PBE run on MoSTe₃W, two-dimensional structure finished: ΔE_mix vs. isostructural 2D WMoTe₄ and 2D WMoS₄ = -18.40 meV/atom
rSCAN run on MoS₂Te₂W, two-dimensional structure (remark: doubtful: it includes the strain energy of another functional's geometry) finished: ΔE_mix vs. isostructural 2D WMoTe₄ and 2D WMoS₄ = -74.27 meV/atom
SevenNet-l3i5 (machine-learned potential) run on WMoTeS3, sheet finished: ΔE_mix vs. isostructural 2D WMoTe₄ and 2D WMoS₄ = 45.62 meV/atom